We ran GGA-PBEsol on Cd at the Nb position in cubic perovskite BaNbO₃ (#221) (1-in-8 replacement) and found that its substitutional energy is 3.52 eV.
We ran HSE on TaRh₃ (#166) (remark: doubtful: it includes the strain energy of another functional's geometry) and found that its formation energy from the elements is -0.78 eV atom⁻¹.
When Y at the Sc position (10-fold site) in Sc₂PdZn₅ (#11) (1-in-8 replacement) is calculated with r²SCAN, the unit-cell parameter a is 3.599 angstrom, the b-axis lattice constant is 9.062 angstrom, the c is 8.511 angstrom, the average distance from the dopant site to its 10 nearest neighbors is 2.945 angstrom and the relative variation of the volume per atom is 1.557 %.
When a neutral Y-on-Sc antisite in Y3ScO6 (Cmc21) (40-atom cell, from the pure elements) is calculated with r²SCAN+D3(BJ) (remark: doubtful: it includes the strain energy of another functional's geometry), the formation enthalpy is 0.38 eV.